First-principles data

Calculations on the complex formed by N replacing O and a vacancy on the Al sublattice in α-aluminum oxide (R-3c) (charge -1, spin 1/2, about C1 symmetry, nucleus: Al with 6 O at 1.84 to 1.96 Å, 2.72 Å from the atom with the most spin) with HSE (remark: the isotropic part lacks core polarization) yield an isotropic ²⁷Al hyperfine coupling a of 32.6 MHz and an axial ²⁷Al hyperfine coupling b (A∥ = a + 2b) of 2.54 MHz.